{"formula": "BiCo₂GaO₅", "sg": "Pca2₁", "xc": "HSE06+D3", "largest atomic moment [μB]": 2.47, "magnetisation [T]": 0.00, "lead of parallel spins over the best other order [meV per magnetic atom]": -46}
{"formula": "Co₄Ni₈CuZn₃", "sg": "Pm3̄m", "xc": "r²SCAN", "largest atomic moment [μB]": 2.07, "magnetisation [T]": 0.70, "size of the spin polarisation at Fermi level [%]": 52, "lead of parallel spins over the best other order [meV per magnetic atom]": 6}